Calculated properties

We ran DFT (r2SCAN) on FeCo2Ir2ZnGa2 (Imma) and found that its enthalpy of formation is -0.29 eV atom⁻¹.